Computed values

orthorhombic P2Zn (space group Pna21, No. 33)
functional: BEEF-vdW
electron effective mass: 0.53 m_e

monoclinic MgPoTeZn (space group Cc, No. 9)
functional: mTASK
electron effective mass: 0.18 m_e

Pb2WO5 (space group C2/c)
functional: HSE
electron effective mass: 0.68 m_e

orthorhombic Bi4O12STe (space group C222, No. 21)
functional: PBEsol+D3
electron effective mass: 0.59 m_e